First-principles data

## diamond cubic silicon, $\mathrm{Bi_{Si}}$–$\mathrm{Zn_{Si}}$ pair, charge 0, spin 1/2, about Cs symmetry, nucleus: Si with 3 Si at 2.33 to 2.35 Å and 1 Bi at 2.63 Å, 6.25 Å from the atom with the most spin
PBEsol on HSE06 geometries results
remark: probably depends on the cell's size; the isotropic part lacks core polarization
²⁹Si Fermi contact term: -2.00 MHz
A$_{dip}$(²⁹Si) (A∥ = A$_{iso}$ + 2A_dip): -2.73 MHz

## 3C-silicon carbide (space group F$\bar{4}$3m), $\mathrm{Co_{Si}}$, 3C polytype, charge 0, spin 1/2, about Cs symmetry, nucleus: Si with 4 C at 1.88 to 1.90 Å, 3.08 Å from the atom with the most spin, mean of 2 alike, the higher in isotropic coupling's size of 2 such
DD-PBE0 on HSE06 geometries results
remark: the isotropic part lacks core polarization
²⁹Si Fermi contact term: -8.29 MHz
A$_{dip}$(²⁹Si) (A∥ = A$_{iso}$ + 2A_dip): -0.55 MHz